Computed values

At the DD-PBE0 on HSE06 geometries level, Si on B's site next to a vacancy of B in BN [F-43m] (charge +1, spin 3/2, about Cs symmetry) shows an integrated spin density summed over all B sites of -0.03 electrons, an integrated spin density summed over all N sites of 3.03 electrons and an integrated spin density summed over all Si sites of 0.00 electrons.